DFT (PBEsol) gives an ordered alloy with Ta on 1 of 8 Ti sites in titanium mononitride (TiN) (#225) (neutral Ti7TaN8 cell of symmetry Fm-3m, in tension along [100], other stresses relaxed) a true tensile stress (at 1% tensile strain) of 5.73 GPa, a true tensile stress (at 2.5% tensile strain) of 13.3 GPa, a true tensile stress (at 5% tensile strain) of 23.3 GPa, a true tensile stress (at 7.5% tensile strain) of 30.2 GPa, a true tensile stress (at 10% tensile strain) of 34.0 GPa and a true tensile stress (at 12.5% tensile strain) of 35.2 GPa. RPBE//rev-vdW-DF2 gives the reaction IrF* → Ir* + F* on Ir(111) precovered with 16.5 Si per nm² (1.03 nm² cell) (remark: the surface itself rearranges; the layer rearranges into a lower form than its reference; the layer has a lower arrangement that the search missed; counts from the reactant's rearranged layer; the top may be too high, as its layer is in a higher form than the reactant's; the layer is metastable) an activation barrier from the adsorbed reactant of 0.34 eV. optB86b-vdW on r2SCAN geometries predicts that substitutional Zn on the Mo site (Zn_Mo) in molybdenum hemicarbide (Mo₂C) (#60) (element-rich limits at μi = μi(pure element) or where a vacancy formation energy reaches zero, other compounds neglected) (remark: not checked against measurements) has a solution energy (Mo-rich, Zn from bulk Zn) of 1.67 eV and a solution energy (C-rich, Zn from bulk Zn) of 1.39 eV. r2SCAN+rVV10//rev-vdW-DF2 predicts that the reaction Rh(acac)(CO)2* → Rh(acac)(CO)* + CO* on Rh(211) precovered with 7.9 NH per nm² (1.78 nm² cell, acac: acetylacetonate) (remark: the same calculation in rev-vdW-DF2 missed its lab check on clean surfaces' barriers; the barrier may be too high, as the path starts above the reactants' lowest state; the layer rearranges into a higher form than its reference, and a lower one may exist; the slab's lower magnetic state isn't used) has an activation barrier from the adsorbed reactant of 0.35 eV and an energy of the transition state relative to the gas-phase reactant of -1.90 eV. DFT (PBEsol) predicts that the band of the twist of SiH2 bonded to C and Ge (mixed with the rock of CH3 bonded to Si; one mode per cell) at the reacting site after the step SiH3CH3(g) → SiH2CH3* + H* (at two bonded surface atoms (bare Ge and bare Ge)) on otherwise H-passivated (110) surface of Si (cell area 1.3 nm²) (remark: the product may have lower forms) has a harmonic wavenumber of 574 cm-1. rev-vdW-DF2 predicts that IrCl on Al/Ir-terminated IrAl(110) with 3.9 preadsorbed I atoms/nm² (surface cell area 1.02 nm²) has a net Bader charge on the adsorbate of -1.25 e, a work function change on adsorption of 0.27 eV and a highest harmonic wavenumber of the adsorbate of 296 cm-1. HSE06 on r2SCAN geometries gives an O atom (bonded to 3 Ga at 1.86 to 1.88 Å) (the highest in coupling of 3 such) in Ga-Zn-O in the amorphous phase (Ga:Zn at. ratio 2:1) (quenched sample no. 8, free of defects) (remark: such values missed their lab check; a learned potential made the glass) a quadrupole coupling C_Q of ¹⁷O of 6.20 MHz. r2SCAN ΔSCF on r2SCAN+rVV10 geometries predicts that an O atom (bonded to C, and to W of the surface) of intact adsorbed RuCpEt(CO)2 on clean W(110) (surface concentration Γ = 0.88 nm⁻²) (remark: not checked against measurements) has a core-level O 1s binding-energy shift (relative to O bonded to C in gaseous RuCpEt(CO)2, after adding the adsorbate-free surface's work function) of -2.99 eV, an initial-state part of the O 1s shift (relative to O bonded to C in gaseous RuCpEt(CO)2, after adding the adsorbate-free surface's work function) of 0.00 eV and a final-state (screening) part of the O 1s shift (relative to O bonded to C in gaseous RuCpEt(CO)2, after adding the adsorbate-free surface's work function) of -2.99 eV. ωB97X-D3(BJ) predicts that the gas-phase ligand exchange ScCp2Cl + Al(CH3)3 → Sc(CH3)Cp2 + Al(CH3)2Cl has a Sc-Cl distance (reacting bond in the first reactant) of 2.37 Å, a Sc-Cl Mayer bond order (reacting bond in the first reactant) of 1.00, a Hirshfeld charge on the Sc in the first reactant of 0.44 e, a Al-C distance (reacting bond in the second reactant) of 1.96 Å, a Al-C Mayer bond order (reacting bond in the second reactant) of 1.05 and a Hirshfeld charge on the Al in the second reactant of 0.59 e. LAK on r2SCAN geometries gives a Zn atom (bonded to 4 O; 2.43 Å from the defect) at an O vacancy holding one H (charge +1; as H on metal; the missing O was bonded to 1 Ga and 3 Zn; nearest metals Zn at 1.9 Å, Zn at 1.9 Å, Ga at 2.0 Å, Zn at 2.4 Å and Zn at 3.7 Å) in Ga-Zn-O in the amorphous phase (Ga:Zn at. ratio 1:1) (remark: such values missed their lab check; a learned potential made the glass) a quadrupole coupling C_Q of ⁶⁷Zn of 43.1 MHz. DFT (PBEsol) gives Pca2₁ Hf₀.₅Zr₀.₅O₂ with Mg on 6.25% and W on 6.25% of the cation sites (zero stress, single Hf₁₄Zr₁₄Mg₂W₂O₆₄ SQS, homogeneous polarization switching via Pbcm, O ions crossing the cation planes) (remark: the same calculation in r2SCAN+rVV10 missed its lab check; real films switch at far lower fields) an intrinsic coercive field from the path's steepest slope (forward) of 16.5 MV/cm and an intrinsic coercive field from the path's steepest slope (backward) of 15.6 MV/cm. rev-vdW-DF2 gives SiH3N(CH3)2 adsorbed on Si-terminated NiSi2(111) precovered with 3.5 N(CH3)2 per nm² (1.15 nm² cell) (remark: this method missed its lab check on clean surfaces) an adsorption energy (negative if bound) of -0.47 eV. r2SCAN+rVV10 gives one Pt atom on free-standing pristine monolayer 1H-WSe2, at 4% biaxial tension (remark: not checked against measurements; the top is a crossing of two electronic states; a trap on the path costs more to leave; assumes that the spin changes freely) a barrier to pass through the sheet from where it lands of 1.00 eV. r2SCAN+rVV10 on rev-vdW-DF2 geometries predicts that an ordered monolayer of the phosphonic acid C11H26NO3P (R-PO(OH)2 → RPO3H* + ½ H2, R = 11-aminoundecyl) on clean Co(0001) (coverage 3.81 molecules nm⁻², 1 per surface cell) (remark: not checked against measurements; uncertain by about 0.2 μB) has a change in the ferromagnetic slab's spin moment on coating of 0.4 μB per molecule. DFT-LDA predicts that antipolar orthorhombic (Pbca) ZrO2 with La on 6.25% of the cation sites and Ta on 6.25% of the cation sites (clamped to the polar phase's (001) plane at -2% biaxial strain, in its own lowest orientation, one quasi-random Zr28La2Ta2O64 cell) (remark: not checked against measurements) has a theoretical band gap (counting any defect levels) of 3.4 eV. DFT (PBEsol) gives randomly placed Cl atoms on Co sites in CoSi2 (Fm-3m) (5.8 per 100 lattice sites, or 17% of the Co sites) (remark: many defects may have changed form on relaxing; not fully relaxed) a density of 4.60 g/cm³ and a volume change from the perfect crystal with as many sites (uncertain by 0.5 points or more) of 6.8 %. r2SCAN+rVV10 on rescaled r2SCAN geometries predicts that a Cl interstitial defect (Clᵢ) in tantalum heminitride (Ta₂N) (#162) (Cl in another low-energy site, 6×Ta + 1×N coordination, host N moved off the lattice sites, 2.06 Å away from the nearest ideal Ta site) (remark: not checked against measurements; the lowest interstitial has a host atom off its site, which may take a high barrier to reach) has a relative energy (above r2SCAN's most stable site, which has Cl next to 6 Ta and 1 N, host N displaced off the lattice sites; without zero-point energy) of 0.07 eV. r2SCAN-D4/SMD//B3LYP-D4 gives Si-N bond breaking by aqueous NH₄⁺/HF₂⁻ etchant in the Si nitride model cluster Si(NH₂)(OH)₂-NHSiH₃ (3 extra explicit water molecules, etchant 1 M with components pre-complexed, second non-lowest alternative, associative route) (remark: this method missed its lab check; ωB97M-V's Si-N barriers are far below those from measured etch rates) a Gibbs energy barrier at 25 °C (largest rise from the reactants or any minimum reached first) of 46.3 kJ/mol. r2SCAN meta-GGA gives an O atom (bonded to 1 Ga and 3 Zn; 3.53 Å from the defect) at an O vacancy holding two H (charge +2; as one H on metal and a hydroxyl; the missing O was bonded to 1 Ga and 3 Zn; nearest metals Zn at 1.7 Å, Zn at 2.0 Å, Zn at 2.9 Å, Ga at 3.0 Å and Zn at 3.1 Å) in Ga-Zn-O in the amorphous phase (Ga:Zn at. ratio 1:2) (remark: not checked against measurements; a learned potential made the glass; includes a lasting rearrangement of the glass; without the cell's charged background, about 0.2 eV higher per unit of positive charge; with the core hole its sign may differ) an initial-state O 1s binding-energy shift (relative to its element's mean in the defect-free film) of 0.48 eV and an initial-state O 1s binding-energy shift (relative to the same atom without the defect) of 0.24 eV. ωB97X-D3(BJ) predicts that the product complex of the gas-phase ligand exchange Cu(dmap)2 + SiH2I2 → Cu(dmap)I + SiH2IOCH(CH2N(CH3)2)(CH3) (doublet; dmap: 1-dimethylamino-2-propoxide) has a Si-O distance (bond that the reaction forms) of 1.65 Å and a Si-O Mayer bond order (bond that the reaction forms) of 1.07. r2SCAN on r2SCAN+rVV10 geometries predicts that a surface O atom (bonded to 3 In, and to Zn of the adsorbate; 0.4 Å below the adsorbate-free surface's top heavy atom) beside the adsorbed product of the step O-ZnEt* + H2O → O-Zn(OH)* + C2H6 (earlier: ZnEt2 binds at O-H and loses Et as C2H6) on (111) facet of In₂O₃ in the bixbyite structure, hydroxylated to 3.4 bridging OH per nm² (surface concentration Γ = 0.56 nm⁻²) (remark: the product may have lower forms) has a Bader charge of O (ground state) of -1.28 e and a Bader charge of O (with the core hole, counting its charge) of -0.81 e. RPBE//rev-vdW-DF2 gives splitting of Si₃H₈* into SiH₃SiHSiH₃* and H* on Si-terminated RhSi(011) in the MnP structure type, indexed with b < a < c, precovered by 12.6 Si per square nanometre (surface cell area 1.58 nm²) (remark: the search may have missed a lower arrangement of the layer; the reactant is unbound in this method, so this means little) an activation barrier from the adsorbed reactant of 0.30 eV. r2SCAN meta-GGA gives a Zn atom (bonded to 3 O; to 4 O without the defect; 3.38 Å from the defect) at an O vacancy holding one H (charge +1; as H on metal; the missing O was bonded to 1 In and 2 Ga; nearest metals Ga at 2.0 Å, In at 2.1 Å, Ga at 2.2 Å, Ga at 3.1 Å and In at 3.6 Å) in amorphous In-Ga-Zn oxide (In:Ga:Zn = 1:4:1) (remark: such values missed their lab check; a learned potential made the glass) a quadrupole coupling C_Q of ⁶⁷Zn of 45.8 MHz and a field-gradient asymmetry η of 0.78. r2SCAN meta-GGA gives an O atom (bonded to 1 In and 3 Zn; 2.99 Å from the defect) at interstitial H (charge -1; as a hydroxyl; nearest metals Zn at 2.6 Å, Zn at 2.6 Å, In at 2.7 Å, In at 2.7 Å and Zn at 3.0 Å) in amorphous In-Zn oxide (In:Zn = 1:1) (remark: not checked against measurements; a learned potential made the glass; it may ionize in a larger cell; metals trap two of the electrons, and in HSE06 such forms are almost never as stable as charge +1; includes a lasting rearrangement of the glass; without the cell's charged background, about 0.2 eV higher per unit of positive charge; with the core hole its sign may differ) an initial-state O 1s binding-energy shift (relative to its element's mean in the defect-free film) of 0.21 eV and an initial-state O 1s binding-energy shift (relative to the same atom without the defect) of -0.20 eV.